r²SCAN+DMFT at 600 K with no U on the anions, paramagnetic, at long wavelengths gives orthorhombic aluminum vanadium tungsten oxide AlVWO6 (space group Pbcn, No. 60) a static electronic refractive index (DFT+DMFT) of 2.53. r²SCAN gives tetragonal RbB2PO6 (space group I-42d, No. 122) a net magnetic moment μ of 0.00 Bohr magnetons per atom. r²SCAN gives monoclinic strontium rhodium boride Sr2Rh4B3 (space group C2, No. 5) a heat of formation of -0.53 eV per atom. GGA-PBEsol gives tetragonal intermetallic Mg3Ta3Pd4 (space group P4/mmm, No. 123) a crystallographic density D_x of 10.70 g cm⁻³, a formation energy ΔE_cp relative to the most competing phases of 25 meV per atom and a DOS at E_F of 0.49 per eV per atom. r²SCAN predicts that La3Rh6Sb5 (space group Pmmn) has a shear elastic modulus of 34 GPa and a Young's modulus of 91 GPa. r²SCANh gives triclinic TiTa2O4N2 (space group P-1, No. 2) a static relative permittivity of 25.4. r²SCAN, for the best-conducting or the mean polarisation predicts that Ca5Sm2Rh (space group R-3m) (remark: above a zero of ε1 at 4.04 eV that is too damped to count) has a lowest plasmon energy for the electric field along the most conductive direction or averaged over directions of 9.59 eV. r²SCAN gives monoclinic TlBaMg3V3O12 (space group C2/c, No. 15) a theoretical E_g (direct) of 3.50 eV.